| compound | space group | system | theory | remark | result |
|---|---|---|---|---|---|
| InGaZnO4 | P2/m | tin-vacancy pair (Sn_In–V_Zn), Ga and Zn ordered in rows, charge 0, spin 1/2, on the In site with 6 O at a mean 2.19 Å, about C1 symmetry, nucleus: O with 2 Ga at 1.89 to 1.91 Å and 1 Zn at 2.04 Å, 2.71 Å from the atom with the most spin | HSE06 hybrid DFT | this charge is never the stable one | isotropic ¹⁷O hyperfine coupling a -2.77 MHz; axial ¹⁷O hyperfine coupling b (A∥ = a + 2b) -5.87 MHz; quadrupole coupling eQVzz/h of ¹⁷O 4.59 MHz; field-gradient asymmetry η 0.69; net spin on the atom (in its Voronoi cell) 0.029 electrons; net s spin on the atom (in its PAW sphere) 0.001 electrons |
| B1-phase Al0.83Sc0.17N with Ga occupying 8.33% of cation sites | - | zero pressure, one Al36Sc8Ga4N48 SQS | GGA-PBEsol | - | lattice constant a 4.146 Å |
| substrate-free Hf0.5Zr0.5O2 film with a thickness of 3 cation layers, cut parallel to the (001) plane of the polar Pca21 crystal | - | polarization along the c axis, alternating Hf/Zr layers, bare surfaces | r2SCAN+rVV10 | not checked against measurements; it may have no barrier to the lower form; only metastable | polar displacement in the film's middle as a share of the bulk's (along the bulk's direction) 40 %; polar displacement of the cations relative to the anions in the film's middle (in-plane magnitude) 0.021 Å; polar displacement of the cations relative to the anions in the film's middle (toward the positive face) 0.117 Å |
| amorphous Si3N4, surface groups: 4.3 NH2/nm² + 4.3 NH/nm² | - | tricarbonyl(1,3-cyclohexadiene)ruthenium adsorbed, 1.16 nm² supercell | rev-vdW-DF2//r2SCAN+rVV10 | not checked against measurements; one patch of a glass that a learned potential made; the slab has a lower form | molecular adsorption energy (negative if bound) -0.69 eV |